Simulation summary

| crystal | system | theory | remark | result |
|---|---|---|---|---|
| bulk ZnO (P63mc) in which gallium occupies 6.25% of the zinc positions (impurity density 2.6×10²¹ cm⁻³) | periodic arrangement of neutral dopant atoms, cell size and shape as in the undoped r2SCAN bulk | r2SCAN | the same calculation in HSE06 missed its lab check | relative shift in the optical (conductivity) effective mass caused by the spin–orbit interaction (undoped host, rigid-band model, matched electron concentration) 0.0 % |
| 2H-MoSe2:Nb (P63/mmc, 12.5% Mo-site substitution, [Nb] = 2.0×10²¹ cm⁻³) | undoped r2SCAN+rVV10 cell shape and volume, layered bulk with periodically placed neutral dopants | r2SCAN on r2SCAN+rVV10 geometries | the same calculation in HSE06 missed its lab check | SOC correction to m*_opt for the undoped host with rigid bands filled to the same hole density 5 % |
| bulk GaN (P63mc) in which germanium occupies 6.25% of the gallium positions (impurity density 2.7×10²¹ cm⁻³) | periodic arrangement of neutral dopant atoms, cell size and shape as in the undoped r2SCAN bulk | r2SCAN | the same calculation in HSE06 missed its lab check | relative shift in the optical (conductivity) effective mass caused by the spin–orbit interaction (undoped host, rigid-band model, matched electron concentration) 0.0 % |
| 3C-SiC (space group F-43m) doped with 1.5×10²¹ cm⁻³ B occupying 3.12% of the C sites | periodic arrangement of neutral dopant atoms, cell size and shape as in the undoped r2SCAN bulk | r2SCAN | the same calculation in HSE06 missed its lab check | SOC correction to m*_opt for the undoped host with rigid bands filled to the same hole density 0.0 % |
| InP (F-43m) with Cd on 3.12% of the In sites (6.1×10²⁰ cm⁻³) | periodic array of neutral dopants, at the undoped r2SCAN+rVV10 lattice | r2SCAN | the same calculation in HSE06 missed its lab check | SOC correction to m*_opt for the undoped host with rigid bands filled to the same hole density 7 % |
| Be-doped InP (F-43m, 3.1×10²⁰ cm⁻³, 1.56% of In sites substituted) | periodic neutral dopants, pristine r2SCAN+rVV10 cell | r2SCAN | the same calculation in HSE06 missed its lab check | SOC correction to m*_opt for the undoped host with rigid bands filled to the same hole density 14 % |
| Ge (Fd-3m) with In on 3.12% of the Ge sites (1.4×10²¹ cm⁻³) | periodic array of neutral dopants, at the undoped r2SCAN lattice, conduction band edge taken at L | r2SCAN | the same calculation in HSE06 missed its lab check | SOC correction to m*_opt for the undoped host with rigid bands filled to the same hole density 9 % |
| 2H-MoS2 (space group P63/mmc) with V replacing 4.17% of the Mo atoms (7.7×10²⁰ cm⁻³) | undoped r2SCAN+rVV10 cell shape and volume, layered bulk with periodically placed neutral dopants | r2SCAN on r2SCAN+rVV10 geometries | the same calculation in HSE06 missed its lab check | SOC correction to m*_opt for the undoped host with rigid bands filled to the same hole density 0.0 % |
| Mg-doped GaAs (F-43m, 8.1×10²⁰ cm⁻³, 3.7% of Ga sites substituted) | periodic arrangement of neutral dopant atoms, cell size and shape as in the undoped r2SCAN bulk | r2SCAN | the same calculation in HSE06 missed its lab check | SOC correction to m*_opt for the undoped host with rigid bands filled to the same hole density 23 % |
| 2H-MoS2:Ta (P63/mmc, 12.5% Mo-site substitution, [Ta] = 2.3×10²¹ cm⁻³) | undoped r2SCAN+rVV10 cell shape and volume, layered bulk with periodically placed neutral dopants | r2SCAN on r2SCAN+rVV10 geometries | the same calculation in HSE06 missed its lab check | SOC correction to m*_opt for the undoped host with rigid bands filled to the same hole density 0.0 % |
| zinc-blende SiC (3C, F-43m) containing 4.5×10²⁰ Bi atoms/cm³ in place of 0.926% of the Si atoms | periodic arrangement of neutral dopant atoms, cell size and shape as in the undoped r2SCAN bulk | r2SCAN | the same calculation in HSE06 missed its lab check | relative shift in the optical (conductivity) effective mass caused by the spin–orbit interaction (undoped host, rigid-band model, matched electron concentration) 0.0 % |
| C2/m β-Ga2O3 with 1.11% F substitution on the O sublattice (6.3×10²⁰ dopants/cm³) | periodic array of neutral dopants, site beside 3 Ga (1 of them tetrahedral), at the undoped r2SCAN lattice, site symmetry m | r2SCAN | the same calculation in HSE06 missed its lab check; another form is close in energy, and other methods may prefer it | relative shift in the optical (conductivity) effective mass caused by the spin–orbit interaction (undoped host, rigid-band model, matched electron concentration) 0.0 % |